At the DFT-HSE06 level, the (010) surface of sodium uranium oxide Na2UO3 [C2/m] (5.1 Å slab) shows a calculated band gap of 0.78 eV. According to DFT-HSE06, the (11-20) surface of Sc4Pd2NiZn [R-3m] (6.9 Å film) has a calculated band gap of 0.00 eV. According to DFT-r2SCAN, a ThSi2-type uranium disilicide(100) slab (5.8 Å slab) has a calculated band gap of 0.00 eV. At the HISS level, Ta3Ti3In2 [I4mm] shows a calculated band gap of 0.00 eV. According to r2SCAN+SOC, an InB2P2As(11-20) slab [P3m1] (7.0 Å slab) has a calculated band gap of 0.69 eV. At the mBEEF level, the (100) surface of YNiSiN [P4/nmm] (5.4 Å film) shows a calculated band gap of 0.00 eV. According to HSE12, the (10-10) surface of Y-Ga-Al compound YGa3Al2 [P-3m1] (7.8 Å slab) has a calculated band gap of 0.00 eV. According to DFT-PBEsol, the (010) surface of Ag2Se (disilver selenide) [Pnma] (7.2 Å slab) has a calculated band gap of 0.00 eV. Experiment gives bulk Ag2Se (phase not stated) a band gap of 0.15 eV (298 K, direct).